First-principles data

TaW4Ir5 (P4/mmm), (110) surface, 5.9 Å film by v2-sregTM -> E$_{vac}$ − E$_{F}$ 4.86 eV
Ag5 Cu4 (I4mm, no. 107), neutral Ag vacancy (site 4 of 5), 36-atom supercell, Ag-rich conditions by BEEF-vdW (remark: doubtful: it includes the strain energy of another functional's geometry) -> E$_{form}$ 0.44 eV
Al6 Cu4 Ni1 Ru1 (P4mm, no. 99), neutral Al vacancy (site 6 of 6), 48-atom supercell by r2SCAN+SOC -> average DOS within approximately ±0.4 eV of the Fermi level 0.282 states/eV per atom
Al1 Ga1 In4 P4 Sb2 (Cm, no. 8) by DFT (r2SCAN) -> crystallographic density D$_{x}$ 4.798 g/cm3, mean nearest-neighbour (NN) spacing 2.478 Å, cell parameter a 7.345 Å, unit-cell edge length b 12.57 Å, unit-cell parameter c 7.345 Å, conventional unit-cell parameter β 109.6 deg